Calculated properties

At the binary-encounter-Bethe (BEB) theory on Hartree-Fock orbitals with an ωB97M-V threshold level, gaseous Ru(OH)2 (name: dihydroxoruthenium) (remark: not checked against measurements; Hartree-Fock's electronic state may differ from DFT's) shows a total EI cross section (10 eV) of 0.0534 Å², a total EI cross section (12 eV) of 0.215 Å², a total EI cross section (15 eV) of 0.989 Å², a total EI cross section (20 eV) of 2.68 Å², a total EI cross section (30 eV) of 5.24 Å² and a total EI cross section (50 eV) of 7.53 Å².
According to binary-encounter-Bethe (BEB) theory on Hartree-Fock orbitals with an ωB97M-V threshold, gaseous LaI2(OH) (name: hydroxodiiodolanthanum) (remark: not checked against measurements; Hartree-Fock's electronic state may differ from DFT's) has a total EI cross section (10 eV) of 0.199 Å², a total EI cross section (12 eV) of 2.41 Å², a total EI cross section (15 eV) of 5.81 Å², a total EI cross section (20 eV) of 10.0 Å², a total EI cross section (30 eV) of 14.6 Å² and a total EI cross section (50 eV) of 17.3 Å².
At the binary-encounter-Bethe (BEB) theory on Hartree-Fock orbitals with an ωB97M-V threshold level, gaseous In(OEt) (name: ethoxoindium) (remark: not checked against measurements) shows a total EI cross section (10 eV) of 0.298 Å², a total EI cross section (12 eV) of 0.885 Å², a total EI cross section (15 eV) of 2.01 Å², a total EI cross section (20 eV) of 4.25 Å², a total EI cross section (30 eV) of 7.45 Å² and a total EI cross section (50 eV) of 10.4 Å².
According to binary-encounter-Bethe (BEB) theory on Hartree-Fock orbitals with an ωB97M-V threshold, gaseous MoCl3Br2 (name: dibromotrichloromolybdenum) (remark: not checked against measurements; its ionization threshold is unsure; Hartree-Fock's electronic state may differ from DFT's) has a total EI cross section (10 eV) of 0.0571 Å², a total EI cross section (12 eV) of 0.348 Å², a total EI cross section (15 eV) of 2.54 Å², a total EI cross section (20 eV) of 7.63 Å², a total EI cross section (30 eV) of 14.1 Å² and a total EI cross section (50 eV) of 19.2 Å².
According to binary-encounter-Bethe (BEB) theory on Hartree-Fock orbitals with an ωB97M-V threshold, gaseous Si(allyl)(OMe)3 (name: (allyl)trimethoxysilane) (remark: not checked against measurements) has a total EI cross section (10 eV) of 0.158 Å², a total EI cross section (12 eV) of 0.512 Å², a total EI cross section (15 eV) of 2.00 Å², a total EI cross section (20 eV) of 6.11 Å², a total EI cross section (30 eV) of 13.3 Å² and a total EI cross section (50 eV) of 19.9 Å².
According to binary-encounter-Bethe (BEB) theory on Hartree-Fock orbitals with an ωB97M-V threshold, gaseous Zn(NCO) (name: (isocyanato)zinc) (remark: not checked against measurements) has a total EI cross section (10 eV) of 0.0951 Å², a total EI cross section (12 eV) of 0.409 Å², a total EI cross section (15 eV) of 1.14 Å², a total EI cross section (20 eV) of 2.35 Å², a total EI cross section (30 eV) of 4.38 Å² and a total EI cross section (50 eV) of 6.30 Å².
According to binary-encounter-Bethe (BEB) theory on Hartree-Fock orbitals with an ωB97M-V threshold, gaseous MoOS (name: oxosulfidomolybdenum) (remark: not checked against measurements; Hartree-Fock's electronic state may differ from DFT's) has a total EI cross section (10 eV) of 0.294 Å², a total EI cross section (12 eV) of 0.824 Å², a total EI cross section (15 eV) of 2.09 Å², a total EI cross section (20 eV) of 4.30 Å², a total EI cross section (30 eV) of 7.04 Å² and a total EI cross section (50 eV) of 9.08 Å².
At the binary-encounter-Bethe (BEB) theory on Hartree-Fock orbitals with an ωB97M-V threshold level, gaseous LaI3 (name: lanthanum triiodide) (remark: not checked against measurements; Hartree-Fock's electronic state may differ from DFT's) shows a total EI cross section (10 eV) of 0.0934 Å², a total EI cross section (12 eV) of 2.42 Å², a total EI cross section (15 eV) of 6.95 Å², a total EI cross section (20 eV) of 12.3 Å², a total EI cross section (30 eV) of 17.7 Å² and a total EI cross section (50 eV) of 20.6 Å².
According to binary-encounter-Bethe (BEB) theory on Hartree-Fock orbitals with an ωB97M-V threshold, gaseous Nb(NtBu)Cl3 (name: (tert-butylimido)trichloroniobium) (remark: not checked against measurements; Hartree-Fock's electronic state may differ from DFT's) has a total EI cross section (10 eV) of 0.0185 Å², a total EI cross section (12 eV) of 0.507 Å², a total EI cross section (15 eV) of 2.35 Å², a total EI cross section (20 eV) of 8.11 Å², a total EI cross section (30 eV) of 16.2 Å² and a total EI cross section (50 eV) of 23.1 Å².
At the binary-encounter-Bethe (BEB) theory on Hartree-Fock orbitals with an ωB97M-V threshold level, gaseous MgCl(NHtBu) (name: (tert-butylamido)chloromagnesium) (remark: not checked against measurements) shows a total EI cross section (10 eV) of 0.360 Å², a total EI cross section (12 eV) of 0.787 Å², a total EI cross section (15 eV) of 2.66 Å², a total EI cross section (20 eV) of 6.85 Å², a total EI cross section (30 eV) of 12.8 Å² and a total EI cross section (50 eV) of 17.6 Å².
At the binary-encounter-Bethe (BEB) theory on Hartree-Fock orbitals with an ωB97M-V threshold level, gaseous Cu(acac)(PF3) (name: (acetylacetonato)(trifluorophosphine)copper) (remark: not checked against measurements; Hartree-Fock's electronic state may differ from DFT's) shows a total EI cross section (10 eV) of 0.307 Å², a total EI cross section (12 eV) of 0.754 Å², a total EI cross section (15 eV) of 1.73 Å², a total EI cross section (20 eV) of 4.65 Å², a total EI cross section (30 eV) of 10.6 Å² and a total EI cross section (50 eV) of 17.0 Å².
According to binary-encounter-Bethe (BEB) theory on Hartree-Fock orbitals with an ωB97M-V threshold, gaseous TeEtCl (name: chloro(ethyl)tellurium) (remark: not checked against measurements) has a total EI cross section (10 eV) of 0.558 Å², a total EI cross section (12 eV) of 1.30 Å², a total EI cross section (15 eV) of 2.96 Å², a total EI cross section (20 eV) of 6.15 Å², a total EI cross section (30 eV) of 10.3 Å² and a total EI cross section (50 eV) of 13.4 Å².